Calculated properties

With GLLB-SC, we obtain for BiAsO₃ (space group Pna2₁) a calculated offset of the lowest direct bandgap above the fundamental bandgap with the GLLB-SC functional of 0.03 eV.